{"formula": "Ga2Au3Ni6", "sg": "P-1, #2", "xc": "r²SCAN", "remark": "the magnetic order is undecided", "site magnetic moment (max.) [μ_B]": 0.42, "volume magnetization μ_0M [T]": 0.16, "magnitude of the spin polarization at the Fermi level [%]": 47, "FM stabilisation energy against the most favourable competing order [meV per magnetic atom]": 0.0}
{"formula": "Rb8Mo3O16As", "sg": "P-1, #2", "xc": "r²SCAN+U", "remark": "the magnetic order is undecided", "site magnetic moment (max.) [μ_B]": 0.47, "volume magnetization μ_0M [T]": 0.02, "FM stabilisation energy against the most favourable competing order [meV per magnetic atom]": 0.0}